Crystal & Functional & Work of separation [J/m²] & Shortest distance across [Å] & Interface dipole [eV] \\
\hline
GdGaO3(001) deposited on Mg2Si(110) & r2SCAN+rVV10 & 1.83 & 1.92 & -0.330 \\